With r²SCAN+rVV10 shifted to the HSE06 gap, we obtain for LaCuTe2 (lanthanum copper telluride) (space group P2/m, no. 10) a zero-frequency electronic refractive index of 3.18, an optical dielectric constant of 10.1, a refractive index at 589 nm of 4.02, a double refraction at long wavelengths of 0.116, a birefringence at 589 nm of 0.280 and a direct absorption edge (α = 1 μm⁻¹) of 1.41 eV. With r²SCAN+rVV10 shifted to the HSE06 gap, we obtain for TlHCl2 (space group I4/mcm, no. 140) a zero-frequency electronic refractive index of 1.96, an optical dielectric constant of 3.85, a refractive index at 589 nm of 2.02, a double refraction at long wavelengths of 0.070, a birefringence at 589 nm of 0.069 and a constringence of 24.